DFT results

Al4GaP5 [No. 82], neutral aluminum vacancy (VAl), periodic cell with 30 atoms by LDA (remark: doubtful: the moment doesn't fit the electron count, so bands are partly filled on this k-mesh) => total spin moment per cell 2.771 μB, largest local magnetic moment (spin contribution) 0.196 μB
Ru [Fm-3m], (111) surface, 13.0 Å film by PET-OMAD-S (machine-learned potential) => surface energy σ 2.5 J/m2
AgBiPCl [R3m] by PET-MAD-S 1.6+D3(BJ) (machine-learned potential) => bulk elastic modulus 51 GPa
MoS3TeW [No. 6], 2D sheet, 1-layer slab by r2SCAN+D3(BJ) (remark: doubtful) => valence band maximum below the vacuum level 6.1 eV
beta-BaP2Zn2 by TPSS => DOS near EF (about ±0.4 eV) 0.080 states/eV per atom
Cs2Mg2Br3I3 [P-6m2] by PBEsol => a 7.939 Å, lattice parameter c 6.723 Å
BaO6SrTiZr [No. 47] by r2SCAN => formation enthalpy -3.5 eV/atom
MgZn4O5 [R3m], neutral Zn interstitial, 30-atom cell, from the pure elements by SevenNet-l3i5 (machine-learned potential) => E_f 3.1 eV